DFT results

When a Ga dangling bond (backed by three N) after Cl addition, near the interface of SiO2 on the polar faces of Al0.25Ga0.75N (0.6 Å deep in Al0.25Ga0.75N, measured from interface 1, its cation face (0001) adjoining SiO2) is calculated with TASK (remark: one site in one model; shallow levels aren't counted; a lower structure may be missing; the passivant doesn't stay bonded at the defect; the defect moves or rebonds away from this site), the defect charge q stable over the whole Al0.25Ga0.75N bandgap is 0.00 e.